DFT results

| Formula | Space group | Case | Theory | Result |
|---|---|---|---|---|
| Au8CuGe2 (gold copper germanide) | C2/m | (010) surface, film 16.0 angstroms in thickness | DFT (PBEsol) | ⟨d_NN⟩ 2.672 Å; film thickness (nucleus to nucleus) 14.81 Å; shortest interatomic contact 2.571 Å |
| Pt-Ni-Zn compound Pt2NiZn | I4/mmm | (100) surface, film 3.9 angstroms in thickness | DFT (r2SCAN) | ⟨d_NN⟩ 2.559 Å; film thickness (nucleus to nucleus) 2.321 Å; shortest interatomic contact 2.540 Å |
| SrLa2 | - | (110) film, about 8 Å thick, with Ba for the outermost Sr | DFT (PBEsol) | ⟨d_NN⟩ 3.532 Å; z_max − z_min of the atomic positions 6.432 Å; nearest-neighbour separation between a substitutional atom and the host film 4.104 Å |
| Mo-Ru-Al compound MoRu4Al3 | I4/mmm | (100) surface, film 4.2 angstroms in thickness | DFT (r2SCAN) | ⟨d_NN⟩ 2.511 Å; film thickness (nucleus to nucleus) 2.530 Å; shortest interatomic contact 2.437 Å |
| Y3NiIn5 | P-62m | (10-10) surface, 19.1 Å film | DFT (r2SCAN) | ⟨d_NN⟩ 2.861 Å; film thickness (nucleus to nucleus) 17.77 Å; shortest interatomic contact 2.745 Å |
| La2Y3 | R-3m | (11-20) surface, 5.4 Å film | DFT (r2SCAN) | ⟨d_NN⟩ 3.432 Å; film thickness (nucleus to nucleus) 3.649 Å; shortest interatomic contact 3.325 Å |
| Pd2NiTe2 (palladium nickel telluride) | Ibam | (010) surface, film 5.6 angstroms in thickness | DFT (r2SCAN) | ⟨d_NN⟩ 2.617 Å; film thickness (nucleus to nucleus) 3.395 Å; shortest interatomic contact 2.565 Å |
| Mg-Ag-Cu compound Mg3AgCu2 | P4/mmm | (110) surface, film 6.6 angstroms in thickness | DFT (r2SCAN) | ⟨d_NN⟩ 2.673 Å; film thickness (nucleus to nucleus) 4.554 Å; shortest interatomic contact 2.544 Å |